Calculated properties

methylated amorphous SiO2 with 2.8 Si-CH3/nm² and 1.4 OH/nm² (model of SiOCH), reaction O-[C3H9Si]* + Ir(acac)3 → O-Ir(acac)2* + [C3H9Si]acac (Ir(acac)3 = tris(acetylacetonato)iridium) at a full inhibitor layer of (dimethylamino)trimethylsilane (bound by SiMe3(NMe2) + H* → SiC3H9* + C2H7N; 0.7 per nm²), 1.45 nm² cell; HSE06-D3(BJ)//r²SCAN+rVV10 (remark: not checked against measurements; from a constrained structure, not a true saddle; one patch of a glass that a learned potential made; the slab may have a lower form); ΔETS (vs. separated reactants) 3.30 eV